Calculated properties

Task: estimate the RPBE//rev-vdW-DF2 result for Al(C2H5)Cl2* dissociation into AlCl2* and C2H5* on the Al/Ru-terminated RuAl(110) surface (remark: this method puts whole depositions too far uphill).
Answer: reaction energy with each species adsorbed separately 0.07 eV

Task: estimate the HSE06-D3(BJ)//r2SCAN+rVV10 with a ωB97M-V cluster correction result for the etch step (*Ge)(*Si)GeH2 + H(g) → (*Si)GeH3 + *Ge• (H• breaking the Ge-Ge back bond; once the site has reacted with 1 H2) on (2×1) Si0.5Ge0.5(100) with one hydrogen atom chemisorbed on each atom of the surface dimers (at a site with one Ge that starts bonded to H at 1.53, H at 1.54, Si at 2.39 and Ge at 2.43 Å, whose 2.43 Å bond breaks, 1.22 nm² cell) (remark: not checked against measurements; one random arrangement of the alloy).
Answer: energy of reaction (infinitely separated reactants to product) -1.03 eV

Task: estimate the r2SCAN+rVV10//rev-vdW-DF2 result for the reaction Ni(iPr-dad)2* → Ni(iPr-dad)* + iPr-dad* on Ni/Si-terminated NiSi(010) (axes b < a < c) (iPr-dad: 1,4-diisopropyl-1,4-diazabutadiene) (remark: this method puts whole depositions too far uphill; the surface itself rearranges).
Answer: reaction energy with each species adsorbed separately -2.85 eV

Task: estimate the RPBE//rev-vdW-DF2 result for the reaction cyclo[CH2CH2CH2CHCH]* → cyclo[CH2CH2CHCHCH]* + H* on Al/Cu-terminated η2-CuAl(001) (axes b < c < a) (remark: not checked against measurements).
Answer: reaction energy with each species adsorbed separately 0.43 eV

Task: estimate the RPBE//rev-vdW-DF2 result for the elementary step Si2H6* → SiH3SiH2* + H* on CoSi(100) (Co/Si termination, Si precoverage 13.7 nm⁻²) (surface cell area 1.17 nm²) (remark: not checked against measurements).
Answer: reaction energy with each species adsorbed separately -1.28 eV

Q: What does rev-vdW-DF2 give for bond scission in CCHC* to give CHC* and a carbon adatom on Rh(211) with a pre-existing oxygen adlayer of 19.7 atoms per nm² (surface cell area 1.07 nm²) (remark: not checked against measurements; the surface itself rearranges; the layer rearranges into a higher form than its reference, and a lower one may exist; an adsorbed state may be short-lived; may include a further rebuilding of the surface)?
A: The reaction energy with each species adsorbed separately is 0.45 eV.

Task: estimate the rev-vdW-DF2 result for chlorine-assisted abstraction CH3CH2OH* + Cl* → CH3CH2O* + HCl* on Ru(0001) precovered with 5.9 Cl per nm² (surface cell area 1.02 nm²) (remark: not checked against measurements).
Answer: reaction energy with each species adsorbed separately 1.01 eV

Task: estimate the rev-vdW-DF2 result for the reaction SiN(CH3)2* → N(CH3)2* + Si* on Ru/Si-terminated CsCl-type RuSi(110) precovered with 6.2 C per nm² (surface cell area 0.97 nm²) (remark: not checked against measurements; the surface itself rearranges; the layer rearranges into a higher form than its reference, and a lower one may exist; an adsorbed state may be short-lived; may include a further rebuilding of the surface).
Answer: reaction energy with each species adsorbed separately -0.69 eV

Task: estimate the rev-vdW-DF2 result for the reaction of adsorbed NH2 with adsorbed O to form adsorbed NH and OH on the Si-terminated (210) surface of HfSi (lattice constants b < c < a) (remark: not checked against measurements).
Answer: reaction energy with each species adsorbed separately 0.24 eV

Q: What does RPBE//rev-vdW-DF2 give for the splitting of CH3OH* into CH3* and OH* on the NiAl(100) surface with aluminum as the outermost layer (remark: not checked against measurements)?
A: The reaction energy with each species adsorbed separately is -2.23 eV.

Q: What does rev-vdW-DF2 give for the reaction Ir(C2H4)2(Cp)* → Ir(C2H4)2* + (Cp)* on Ir(100) (remark: this method puts whole depositions too far uphill; a bond is so stretched that an adsorbate may be little more than its pieces)?
A: The reaction energy with each species adsorbed separately is -4.13 eV.

Task: estimate the r2SCAN+rVV10//rev-vdW-DF2 result for the reaction HfH(NH2)CpCl* → HfH(NH2)(Cp)* + Cl* on Hf/N-terminated HfN(100) (remark: this method puts whole depositions too far uphill).
Answer: reaction energy with each species adsorbed separately 0.24 eV

Task: estimate the optB88-vdW//rev-vdW-DF2 result for Ta(CH3OH)(CH3O)(NH2)* → Ta(CH3O)(NH2)* + CH3OH* on the N-terminated ε-TaN(10-11) surface (remark: this method puts whole depositions too far uphill).
Answer: reaction energy with each species adsorbed separately -0.38 eV

Q: What does optB88-vdW//rev-vdW-DF2 give for the dissociation of adsorbed Mo(NH3)P into adsorbed Mo(NH3) and P on Mo/N-terminated β-Mo2N(001) (remark: this method puts whole depositions too far uphill)?
A: The reaction energy with each species adsorbed separately is 0.11 eV.

Q: What does r2SCAN on r2SCAN+rVV10 geometries give for the reaction Nb-O + NH3 → Nb-NH2 + H-O of one molecule with one Nb-O bond in glassy Nb2O5 (scission of a representative 2.01 Å bond, with 5 O around the attacked niobium and 3 Nb around the leaving oxygen, whose other bonds lie 105° and 124° from it) (remark: the same calculation in r2SCAN+rVV10 missed its lab check on reaction energies; a learned potential made the glass; other bonds change too; the search is unsure in glasses with a metal)?
A: The E(product) − E(empty glass) − E(free molecule) is 0.73 eV.

Task: estimate the RPBE//rev-vdW-DF2 result for the reaction SiH3Cl* → SiH2Cl* + H* on Si-terminated IrSi(011) (axes b < a < c) precovered with 7.6 Si per nm² (surface cell area 1.57 nm²) (remark: not checked against measurements).
Answer: reaction energy with each species adsorbed separately -1.03 eV